First-principles data

PBE+U run on Mg3EuGe3 in Cmcm finished: lattice constant a = 4.535 Å, lattice constant b = 30.87 Å, lattice constant c = 4.638 Å